Computed values

r2SCAN meta-GGA run on Rb2CdF2I2 [I4/mmm], -0.5% biaxial strain in the (001) plane finished: strain normal to the (001) plane = 0.228 %
r2SCAN meta-GGA run on GeSiSn2 [No. 115], -1% (001) biaxial strain finished: strain normal to the (001) plane = 0.821 %